Simulation summary

Formula	Symmetry	Case	Theory	Remark	Result
interstitially incorporated Na in amorphous Al2O3	-	Fermi level at mid-gap	HSE06 on r²SCAN geometries	not checked against measurements; a learned potential made the glass	preferred charge state 1 e
silicon	Fd-3m	C interstitial at the 90° Shockley partial dislocation, Burgers vector 1/6⟨112⟩, line along ⟨110⟩, glide plane (111), core structure: glide set, with the single-period reconstruction, one defect per 15.4 Å of line	HSE06 on r²SCAN geometries	not checked against measurements	stable q (core site, E_F − E_V = E_g/2) 0.00 e; ground-state charge of the defect in bulk material away from the dislocation, E_F at the middle of the band gap 0.00 e; charge transition level ε(0/-1) at the dislocation core, relative to the bulk VBM 0.72 eV; charge transition level ε(-1/-2) at the dislocation core, relative to the bulk VBM 0.90 eV; +1/0 charge-state transition energy in the bulk crystal, away from the dislocation, referenced to the bulk valence band edge 0.32 eV; 0/-1 charge-state transition energy in the bulk crystal, away from the dislocation, referenced to the bulk valence band edge 1.02 eV
an extra Al atom in phosphosilicate glass with one P to eight Si	-	Fermi level at mid-gap	HSE06 on r²SCAN geometries	not checked against measurements; the glass is a bond-switching model	preferred charge state 1 e
interstitially incorporated In in amorphous SiO2	-	Fermi level at mid-gap	r²SCAN+rVV10 on r²SCAN geometries	not checked against measurements; a learned potential made the glass	preferred charge state 1 e